First-principles data

- In in I4/mmm, tetragonal, body-centred tetragonal structure, in tension along [110], other stresses relaxed: DFT (r2SCAN) (remark: not checked against measurements; in r2SCAN the structure is unstable, or nearly so, even before it's strained; so low a stress is rough, and there may be a later peak; the functionals may not fail in the same way; earlier instabilities weren't tested; the crystal gives way abruptly) engineering tensile strain at the peak stress 2.5 %
- gas-phase abstraction from MoO2I2 by CH3 to form MoO2I and CH3I: transition-state theory with Eckart tunneling on r²SCAN-D4//ωB97X-D3(BJ) (remark: not checked against measurements; part of the path wasn't followed, so the barrier may be higher) log10 of the rate constant in cm³ molecule⁻¹ s⁻¹ (100 °C, high-pressure limit) -18.9, log10 of the rate constant in cm³ molecule⁻¹ s⁻¹ (200 °C, high-pressure limit) -16.6, log10 of the rate constant in cm³ molecule⁻¹ s⁻¹ (300 °C, high-pressure limit) -15.2, log10 of the rate constant in cm³ molecule⁻¹ s⁻¹ (400 °C, high-pressure limit) -14.2
- gaseous La(SH)⁺, doublet, cation of: (sulfanyl)lanthanum: ωB97X-D3(BJ) Hirshfeld charge on the La atom 1.15 e, Hirshfeld charge on the sulfanyl ligand -0.15 e, Hirshfeld spin population on the La atom 0.98, Hirshfeld spin population on the sulfanyl ligand 0.02
- fluorinated monoclinic HfO2(-111), with 18.3 F per nm², In atom (in C2H6In; bonded to 2 C, and to 2 F of the surface) of reacted InMe3 (split into C2H6In (on F) and CH3 (on Hf)), coverage 0.76 per nm²: HSE06 ΔSCF on r²SCAN+rVV10 geometries (remark: its lab check passed, but had no case like this; the surface is metastable, as it has a lower form; its calibration, in a metal, may not carry over; other products may be lower) core-level In 3d5/2 binding energy (from the vacuum level of the adsorbate-free surface, calibrated to one measured line) 452.20 eV
- AlN, O_N–V_N, charge +1, spin 1/2, about Cs symmetry, nucleus: Al with 3 N at 1.85 to 1.86 Å and 1 O at 1.90 Å, 3.19 Å from the atom with the most spin: DD-PBE0 on HSE06 geometries quadrupole coupling eQVzz/h of ²⁷Al 14.2 MHz, net spin on the atom (in its Voronoi cell) 0.006 electrons
- underdense amorphous InGaZnO4 of density 4.75 g/cm³, O atom (bonded to 1 Ga and 2 Zn; 3.80 Å from the defect) at interstitial H (charge -1; as H on metal; nearest metals Ga at 1.6 Å, In at 2.3 Å, Zn at 2.7 Å, Ga at 3.0 Å and Ga at 3.0 Å): HSE06 on r²SCAN geometries (remark: such values missed their lab check; a learned potential made the glass; usually not the lowest form at this charge; includes a lasting rearrangement of the glass) quadrupole coupling C_Q of ¹⁷O 5.57 MHz
- perovskite SrHfO3:Nb,N (1 Nb_Hf + 1 N_O per 8 f.u.), lowest-energy config. found, stress = 0, SG P1, pseudocubic a ≤ b ≤ c, single domain, 0 K, const. strain: DFT (PBEsol) (remark: the same calculation in r2SCAN+rVV10 missed its lab check; the cell is polar, so this may be a frozen ferroelectric's response) lowest principal static permittivity 29.5, middle principal static permittivity 34.8, highest principal static permittivity 37.4
- Sn on Ga's site with added F near the interface of amorphous SiO2 on amorphous InGaZnO4 (model 2), 2.5 Å into the amorphous InGaZnO4 from interface 1: hybrid DFT (HSE06) (remark: one site in one model; includes a wider rearrangement of the stack; not checked against measurements) passivation reaction energy (negative if exothermic) exchanging atoms with F2 molecules (Fermi level at mid-gap of amorphous InGaZnO4) -1.56 eV, passivation reaction energy (negative if exothermic) from HF, releasing 1/2 H2 (Fermi level at mid-gap of amorphous InGaZnO4) 1.34 eV